Calculated properties

compound & space group & system & method & remark & work function Φ [eV] \\
\hline
Nb$_4$V$_2$C$_3$ & - & (10-10)-cut slab, thickness ≈ 9 Å, indexed as {11-20} in the underlying hexagonal cell, Ta substituted for the outermost Nb & HSE06 & doubtful & 3.4 \\
tetragonal Nb$_8$Rh & I4/mmm & (110) surface plane, 13.7 Å slab & r2SCAN+rVV10 & - & 4.7 \\